Simulation summary

According to r2SCAN, with independent particles, La3MoC3 [P63/m, #176] has a film's extinction coefficient k at 193 nm of 1.60 and a film's refractive index n at 193 nm of 1.75. According to r2SCAN+rVV10 with the gap of HSE06, with independent particles, zinc-blende MnS has a film's extinction coefficient k at 193 nm of 0.71 and a film's refractive index n at 193 nm of 1.96. At the r2SCAN with the gap of HSE06, with independent particles level, Ba16ScGa7Nb8O48 [Fm-3m] shows a film's extinction coefficient k at 193 nm of 1.18 and a film's refractive index n at 193 nm of 2.13. According to r2SCAN with the gap of HSE06, with independent particles, bixbyite Gd2O3 has a film's extinction coefficient k at 193 nm of 0.47 and a film's refractive index n at 193 nm of 2.63. According to r2SCAN with the gap of HSE06, with independent particles, KNaGdScS4 [P21/c, #14] has a film's extinction coefficient k at 193 nm of 1.21 and a film's refractive index n at 193 nm of 2.15. At the r2SCAN with the gap of HSE06, with independent particles level, Cs4PrDy2BiSeS7 [P3m1] shows a film's extinction coefficient k at 193 nm of 1.15 and a film's refractive index n at 193 nm of 2.31. At the r2SCAN+rVV10 with the gap of HSE06, with independent particles level, NaHTe [P21/m, #11] shows a film's extinction coefficient k at 193 nm of 1.40 and a film's refractive index n at 193 nm of 2.17. According to r2SCAN+rVV10 with the gap of HSE06, with independent particles, Mg2Zn2Te3I2 [I-4m2, #119] has a film's extinction coefficient k at 193 nm of 1.94 and a film's refractive index n at 193 nm of 2.15. At the r2SCAN with the gap of HSE06, with independent particles level, GaHfNbO6 [P21/c, #14] shows a film's extinction coefficient k at 193 nm of 0.91 and a film's refractive index n at 193 nm of 2.81. According to r2SCAN with the gap of HSE06, with independent particles, Y2Ag7O2Br7Cl2 [I4/mmm, #139] has a film's extinction coefficient k at 193 nm of 1.10 and a film's refractive index n at 193 nm of 2.08. According to r2SCAN with the gap of HSE06, with independent particles, Sr5Ga6O14 [P21/c, #14] has a film's extinction coefficient k at 193 nm of 0.27 and a film's refractive index n at 193 nm of 2.07. According to r2SCAN with the gap of HSE06, with independent particles, BaY2S4 [Pnma, #62] has a film's extinction coefficient k at 193 nm of 1.28 and a film's refractive index n at 193 nm of 2.60. According to r2SCAN with the gap of HSE06, with independent particles, CaY2S4 [Fd-3m] has a film's extinction coefficient k at 193 nm of 1.49 and a film's refractive index n at 193 nm of 2.41. According to r2SCAN+U, with independent particles, BiCu2O4 [Imma, #74] has a film's extinction coefficient k at 193 nm of 0.78 and a film's refractive index n at 193 nm of 2.11. At the r2SCAN+D4 with the gap of HSE06, with independent particles level, V2Te3I4 [P-3m1, #164] shows a film's extinction coefficient k at 193 nm of 1.06 and a film's refractive index n at 193 nm of 1.67. At the r2SCAN+rVV10 with the gap of HSE06, with independent particles level, PbSnO3 [R-3, #148] shows a film's extinction coefficient k at 193 nm of 1.18 and a film's refractive index n at 193 nm of 2.03. At the r2SCAN with the gap of HSE06, with independent particles level, SrHoNiH5 [P213, #198] shows a film's extinction coefficient k at 193 nm of 1.16 and a film's refractive index n at 193 nm of 2.11. At the r2SCAN with the gap of HSE06, with independent particles level, α-Si3N4 [P31c] shows a film's extinction coefficient k at 193 nm of 0.01 and a film's refractive index n at 193 nm of 2.36. At the r2SCAN with the gap of HSE06, with independent particles level, Mg2TeBr2 [R3m, #160] shows a film's extinction coefficient k at 193 nm of 1.44 and a film's refractive index n at 193 nm of 2.67. At the r2SCAN, with independent particles level, MnNi4Ga3 [R-3m, #166] shows a film's extinction coefficient k at 193 nm of 2.27, a film's refractive index n at 193 nm of 1.97 and a thickness for an optical density of 3 at 193 nm of 47 nm. At the r2SCAN, with independent particles level, L10 MnIr [P4/mmm] shows a film's extinction coefficient k at 193 nm of 2.09, a film's refractive index n at 193 nm of 1.08 and a thickness for an optical density of 3 at 193 nm of 54 nm. At the r2SCAN+rVV10, with independent particles level, ZrSnS [P4/nmm, #129] shows a film's extinction coefficient k at 193 nm of 2.72, a film's refractive index n at 193 nm of 1.59 and a thickness for an optical density of 3 at 193 nm of 39 nm. At the r2SCAN+rVV10 with the gap of HSE06, with independent particles level, HgWSe2 [P-6m2, #187] shows a film's extinction coefficient k at 193 nm of 2.07, a film's refractive index n at 193 nm of 1.69 and a thickness for an optical density of 3 at 193 nm of 52 nm. According to r2SCAN, with independent particles, TaMoAs2 [P-6m2, #187] has a film's extinction coefficient k at 193 nm of 2.90, a film's refractive index n at 193 nm of 2.50 and a thickness for an optical density of 3 at 193 nm of 35 nm.